| crystal | symmetry | case | theory | remark | ΔH$_f$ (E$_F$ = E$_{VBM}$ + E$_g$/2) [eV] |
|---|---|---|---|---|---|
| tetragonal ordered Hg$_{0.75}$Cd$_{0.25}$S | I$\bar{4}$2m | point defect $\mathrm{In_{Cd}}$, in the growth that favours it most | r2SCAN+rVV10 with HSE06 band edges | Its formation energy is below zero at every Fermi level, so either the crystal takes up this defect in bulk, or a competing phase that would limit it isn't listed | -0.55 |